Calculated properties

Crystal  Symmetry  System  experiment  Method  Remark  Result
Co2SeS3  P212121  -  -  r2SCAN  -  formation energy from the elements -0.41 eV atom⁻¹
Pt2AuCrO6  C2/m  -  -  r2SCAN+U  the magnetic order is undecided  magnetic moment 0.30 μB per atom
InGaAs2  Pca2_1  -  Ga0.5In0.5As (alloy): band gap 0.8 eV (polycrystal, 100 K, direct, n = 5e16 to 2.5e18 cm-3, photoconductivity)  HSE06 with spin-orbit coupling  -  calculated VBM–CBM gap 0.77 eV
Pr2SeS2  Pnma  -  -  HSE06  4f levels left out  calculated smallest valence-to-conduction band separation at the same k-point 1.23 eV; calculated energy gap including spin-orbit interaction 1.16 eV
Na2SrAl2SiO4(PO4)2  I4_1/acd  -  -  r2SCAN  -  shear modulus μ 87 GPa; Young's modulus E 217 GPa
NaCa3GaAs2Te2  P21/c  -  -  r2SCAN+rVV10  -  magnetic moment 0.00 μB per atom
NiAg2Zn5  Amm2  (100) surface, sites: 2  -  RPA, on RPBE's structures  relaxed again to a volume 15% larger than its try's  RPA adsorption energy of CO -1.01 eV
BiSbTe3  P3m1  -  -  r2SCAN+rVV10  -  magnetic moment 0.00 μB per atom
GdW3(N3)24  P3  -  -  r2SCAN+rVV10  -  shear modulus μ 5 GPa; Young's modulus E 13 GPa
MnAlI3  R-3  -  -  r2SCAN+U+rVV10  -  cell volume per atom 35.8 Å^3/atom
Co2GaO6  P4_2/mnm  -  -  r2SCAN  -  shear modulus μ 81 GPa; Young's modulus E 219 GPa
Ba2In2Te3  R-3m  -  -  r2SCAN+rVV10  -  formation energy from the elements -1.29 eV atom⁻¹
La5Nb2O12  C2/m  -  -  r2SCAN  -  Wulff shape elongation 1.48; Wulff shape flatness 1.15; area fraction of the dominant facet family in the Wulff shape 52 %; weighted surface energy γ̄ (Wulff shape) 0.85 J/m²; formation energy at a particle size of 5 nm -3.406 eV atom⁻¹; Wulff crystal sphericity 0.88
AgHgVO4  Pnma  -  -  r2SCAN  with spin-orbit coupling  E_hull (compound itself excluded from the hull) 22 meV per atom
Sr2LaAlO5  C2  -  -  r2SCAN0  -  cell volume per atom 14.0 Å^3/atom
Ag24OS7Br8  P-1  -  -  r2SCANh  -  calculated smallest valence-to-conduction band separation at the same k-point 1.09 eV; calculated energy gap including spin-orbit interaction 1.04 eV; calculated density 6.55 g/cm3; E_hull (compound itself excluded from the hull) 64 meV per atom
Th3Au3Pb4  I-43d  -  -  r2SCAN  -  shear modulus μ 38 GPa; Young's modulus E 99 GPa
SrLa2Co2ThO8  P4/nbm  -  -  HSE06  -  formation energy from the elements -2.91 eV atom⁻¹
CdThSe3  Cmcm  (1 3 0) facet  -  r2SCAN+rVV10  -  E_vac − E_VBM 4.89 eV
Zr6RhGa  F4_132  -  -  OFR2  -  calculated density 7.42 g/cm3; D(EF) 1.04 per eV per atom
La4GaIr3O12  P-1  -  -  r2SCAN  -  formation energy from the elements -2.42 eV atom⁻¹
Tl2HgCdInTa3O14  C2/c  (1 1 -1) facet  -  band alignment in G0W0 (on r2SCAN's bands)  from the mean of two faces 0.4 eV apart  G0W0 ionization potential 8.58 eV
LiMg3Ti7SiO16  P1  -  -  r2SCAN+U  -  formation energy from the elements -3.07 eV atom⁻¹
Ti2Sb2O  P4/mmm  -  -  r2SCAN  -  calculated density 5.32 g/cm3; cohesive energy per atom 4.73 eV atom⁻¹; D(EF) 0.314 per eV per atom